ordered NbS0.5SeTe0.5 in P3m1, #156, P3m1 ordering, 27% unlike pairs | rev-vdW-DF2 | formation energy: -0.83 eV atom⁻¹
HfMo2ReS8 in P3m1 | LDA (remark: doubtful: it includes the strain energy of another functional's geometry) | formation energy: -1.16 eV atom⁻¹
Li2NbSe2 in P-4m2, #115 | LDA | formation energy: -0.60 eV atom⁻¹
SnCdSSe in P4/mmm, #123 | LDA | formation energy: -0.45 eV atom⁻¹
ordered PtS0.5Se0.5Te in Pm, #6 | rev-vdW-DF2 | formation energy: -0.35 eV atom⁻¹
TaV2MoO6 in R3, #146 | PBEsol (remark: doubtful: it includes the strain energy of another functional's geometry) | formation energy: -2.39 eV atom⁻¹
PbMoS2Se2 in Cm, #8 | PBE (remark: doubtful: it includes the strain energy of another functional's geometry) | formation energy: -0.25 eV atom⁻¹
Ba2MgTe3 in P-6, #174 | PET-OMat-S (machine-learned potential) | formation energy: -1.17 eV atom⁻¹